A neutral vacancy on the Tm sublattice in thulium(III) telluride [Fddd, orthorhombic] (16g site at (0.12, 0.12, 0.38), under Tm-rich conditions) was studied in r2SCAN+rVV10, where its energy of formation equals 6.20 eV.

Within PBE0, a Sr–H defect pair (Sr_Zr–Hᵢ) in monoclinic zirconium dioxide is found to have a (-/3-) charge transition level above the VBM of 4.76 eV.

La₃AlO (110) [Pm3̄m, cubic] (half a plane of La termination above LaAlO) was studied in r2SCAN+rVV10, where its workfunction equals 2.77 eV.

sodium trihydrogen selenite (101̄) [P2₁/c, monoclinic] (H (out of HO) termination above O, O (out of HO), O, NaHSe₂, O and HO, from the bulk band edges) was studied in HSE, where its E_vac − E_CBM equals 2.23 eV.

BaSrRu2Si2 [P4mm] was studied in r2SCAN+rVV10, where its single-layer thickness (outermost atoms, center to center) equals 4.95 Å, its relaxation strain of the exfoliated layer equals 0.0 %, its bulk layer spacing d equals 8.86 Å and its shortest interatomic distance between layers equals 4.83 Å.

Within r²SCAN, MgHfF₆ (100) [Fm3̄m, cubic] (half a plane of F termination above MgHfF₄) is found to have a specific surface energy of 0.42 J/m2.

Within HSE, the (010) surface of C2H7N4NaO2 [Pnma] (ending in 2 H over O and H, from the bulk band edges) is found to have an E_vac − E_CBM of 0.08 eV.

SrNi₃Ge₂ (101̄0) [P6₃/mmc, hexagonal] (SrNi termination above NiGe and, on the other side, NiGe termination above NiGe) was studied in r²SCAN, where its avg. surface energy γs equals 1.57 J/m2 and its average tensile surface stress (τ11 + τ22)/2 equals 0.3 N/m.

LaAuGe (101̄0) [P6₃mc, hexagonal] (half a plane of La termination above AuGe) was studied in r²SCAN, where its outward displacement of the outermost La atoms relative to the slab centre equals -0.25 Å.

Within r2SCAN with HSE06 band edges, H at an interstitial site in xenotime erbium phosphate (defect formation energy minimized over growth conditions) (remark: further charges may be stable) is found to have an E_f(q = +1, EF = E_VBM) of -1.73 eV, an E_f(q = 0, EF = E_VBM) of 4.12 eV and an E_f(q = -1, EF = E_VBM) of 8.09 eV.

Within r2SCAN with HSE06 band edges, a vacancy on the S sublattice in Ag₂ZnSiS₄ [Pmn2₁, orthorhombic] (2a position with (x, y, z) = (0, 0.39, 0.85)) is found to have a number of unpaired electrons (q = +2) of 0.00, a number of unpaired electrons (q = 0) of 0.00, a number of unpaired electrons (q = -1) of 1 and a number of unpaired electrons (q = -2) of 0.00.

Within r²SCAN, dilute Ta on the Mo site in WC-type molybdenum mononitride (remark: with a chemical potential of 0.0 eV for the replaced atom) is found to have a ΔH_sol (elemental solute reference) of -1.88 eV.